DFT results

| Crystal | Space group | Method | Length of lattice vector a [Å] | b [Å] | Unit cell dimension c [Å] |
|---|---|---|---|---|---|
| GeO8SiW2 | #47 | GGA-PBE | 2.783 | 6.641 | 6.744 |